First-principles data

Task: estimate the HSE06 ΔSCF on r²SCAN+rVV10 geometries result for a surface C atom (bonded to 3 H, and to Cl of the adsorbate; 0.4 Å above the adsorbate-free surface's top heavy atom) beside reacted SiCl4 (split into Cl3Si (on O) and CH3Cl (with CH3 from the slab, with no bond to the surface)) on α-cristobalite SiO2(101) with 4.9 OCH3 per nm² (coverage 0.61 per nm²) (remark: its lab check passed, but had no case like this; other products may be lower).
Answer: BE(C 1s) relative to E_vac of the surface prior to adsorption (single-line experimental calibration) 290.58 eV

Task: estimate the LAK with a full core hole on r²SCAN geometries result for an O atom (neighbours Ga at 1.90 Å (which has 5 O), In at 2.06 Å (5 O), In at 2.18 Å (6 O)) in a-InGaZnO₄ at a low density of 5.53 g/cm³ (quenched sample no. 6, free of defects, convolved with a 1 eV broadening function, energies calibrated on the observed peak of ZnO) (remark: not checked against measurements; a learned potential made the glass).
Answer: cross section at the 1st of 4 maxima in the O K-edge NEXAFS spectrum 0.62 Mb, O K-edge XANES peak height (absolute cross section, 2nd of 4 peaks) 0.85 Mb, O K-edge NEXAFS cross section at the 3rd of 4 maxima 0.75 Mb and O K-edge XAS peak cross-section (peak 4 of 4) 0.38 Mb